PBEsol predicts that a neutral Mo-on-W antisite in WMoN2 in P63/mmc (32-atom cell) has a mean radial displacement of the defect's first coordination shell (positive outward) of 0.007 Å and a largest atomic shift in the host crystal of 0.009 Å. LDA predicts that a sheet of PbHgSe2 in R3m, No. 160 (3 layers) has a calculated band gap of 0.42 eV.